Simulation summary

| Crystal | Symmetry | Case | Method | Result |
|---|---|---|---|---|
| BaSbAs | Amm2 | - | DFT-HSE06 | formation energy -0.88 eV atom⁻¹ |
| Ni4Zn3Al | I4/mmm | at 2.5 GPa | r2SCAN+rVV10 | near-Fermi-level density of states (DOS, window half-width ≈ 0.2 eV) 0.327 states/eV per atom |